{"compound": "(110)-oriented IrCo2Ga surface", "space_group": "F-43m, #216", "system": "4.1 Å film", "method": "PBEsol+SOC", "remark": "doubtful: it includes the strain energy of another functional's geometry", "surface energy [J/m2]": 2.02}
{"compound": "Au3Cu", "space_group": "Pmmn, #59", "method": "HSE06", "density of states within about 0.4 eV of the Fermi level [states/eV per atom]": 0.237}
{"compound": "Nb2Ni7", "space_group": "C2/m, #12", "method": "HSE06", "density of states within about 0.2 eV of the Fermi level [states/eV per atom]": 0.449}
{"compound": "TaMoReS6", "space_group": "Cm, #8", "method": "r2SCAN+D3(BJ)", "hole mass (harmonic mean over directions) [m_e]": 0.846}
{"compound": "LaCu2Al3", "space_group": "P6/mmm, #191", "system": "neutral aluminum-on-copper antisite defect, 72-atom cell, from the pure elements", "method": "r²SCAN", "formation energy [eV]": 0.59}
{"compound": "CaCu2Al", "space_group": "P63/mmc, #194", "method": "PET-OMAD-S (machine-learned potential)", "remark": "without LO-TO splitting", "highest zone-center phonon frequency [cm-1]": 337}
{"compound": "Cd3ZnS3Te", "space_group": "P3m1", "system": "neutral Te-on-S antisite (next to 4 Cd), 32-atom cell", "method": "optB88-vdW", "theoretical gap between filled and empty levels [eV]": 0.000}
{"compound": "CsAgBr2Cl", "space_group": "I4/mmm, #139", "system": "neutral bromine-on-silver antisite defect (4-fold site), 30-atom cell", "method": "SCAN", "remark": "doubtful: the moment doesn't fit the electron count, so bands are partly filled on this k-mesh", "net spin moment of the cell [μB]": 0.517, "largest spin moment on one atom [μB]": 0.064}
{"compound": "Ag3AsS4", "space_group": "Pmn21", "system": "Se substituting for Ag (site 2 of 2), 1 in 12", "method": "GGA-PBEsol", "substitution energy [eV]": 1.24}
{"compound": "NiAs-type titanium(II) sulfide", "system": "cobalt at the titanium position, 1 in 18", "method": "r²SCAN", "remark": "doubtful: the cells may be in different spin or electronic states, so their differences needn't come from the stated change", "substitution energy [eV]": 2.07}
{"compound": "(100)-oriented V6Mo surface", "space_group": "C2/m, #12", "system": "13.3 Å film", "method": "HSE06", "remark": "doubtful: it includes the strain energy of another functional's geometry", "surface energy [J/m2]": 2.98}
{"compound": "(101)-oriented Pt2AgZn2 surface", "space_group": "P4/mbm, #127", "system": "10.5 Å film", "method": "GGA-PBEsol", "theoretical band gap [eV]": 0.00}
{"compound": "(10-10)-oriented HfPo surface", "space_group": "P63/mmc, #194", "system": "12.8 Å film", "method": "r²SCAN", "remark": "doubtful: the cells may differ in a second way, such as a distortion that only some of them made, so their differences needn't come from the stated change", "work function [eV]": 3.61}
{"compound": "Mn2PtNi5", "space_group": "Pbam, #55", "system": "neutral platinum vacancy defect, 32-atom cell", "method": "optPBE-vdW", "density of states within about 0.4 eV of the Fermi level [states/eV per atom]": 1.185, "spin polarisation near the Fermi level [%]": 13.65, "net spin moment of the cell [μB]": 36.45, "largest spin moment on one atom [μB]": 3.283}
{"compound": "(110)-oriented TaNb2Mo3 surface", "space_group": "Amm2, #38", "system": "7.8 Å film", "method": "PET-MAD-S 1.6 (machine-learned potential)", "surface energy [J/m2]": 2.95}
{"compound": "Co3PtNi2", "system": "thin film exposing the (100) face, about 11 Å thick (on the ordered crystal's own axes)", "method": "HISS", "remark": "doubtful: the k-mesh, or the interpolation on it, may be too coarse", "work function [eV]": 4.23}